Simulation summary

compound	space group	case	method	remark	result
ScVO4	C2/m	-	r2SCAN	doubtful: two programs disagree under PBEsol	directionally averaged hole effective mass (harmonic mean) 2.935 m_e
Mg2HgZnS4	P3m1	-	LDA	-	formation energy per atom -1.02 eV atom⁻¹
SnPb4Si3	Amm2	-	HSE06	-	cell volume per atom 31.6 A^3/atom
Sc2InAlN4	P4mm	-	HISS	-	calculated direct gap E_g,dir 2.064 eV; directionally averaged hole effective mass (harmonic mean) 0.560 m_e
CoSe (cobalt(II) selenide)	P63/mmc	-	PBEsol	without LO-TO splitting	highest optical phonon frequency at Γ 252 cm⁻¹
Rh2AlSi2	P-3m1	-	HSE06	-	bulk modulus K 186 GPa
Mg3Mn3Se4Te2	P3m1	under biaxial strain of +3% in the (0001) plane, other dimensions fixed	HSE06	not the ground state	calculated bandgap energy 1.43 eV
NaAg2AlCl6	R3	-	HSE06	without LO-TO splitting	highest optical phonon frequency at Γ 331 cm⁻¹
KAgAu2Se2	C2/m	-	optB88-vdW	-	formation energy per atom -0.41 eV atom⁻¹
RbNaTeBr6	P312	-	PBEsol	-	calculated direct gap E_g,dir 2.698 eV
Ga7P2Bi2Sb3	R3m	-	SevenNet-l3i5 (machine-learned potential)	-	C44 18.98 GPa; Poisson's ratio (Hill) 0.302; speed of sound (longitudinal, polycrystalline) 3.455 km/s; v_t (polycrystal) 1.839 km/s; θ_D from elastic constants 202.8 K
TiNbRh4Al2	Pmm2	-	r2SCAN	doubtful: the average over energy may be far from the value at the Fermi level itself, and can even change the other way	DOS within ~0.2 eV of E_F 0.666 states/eV per atom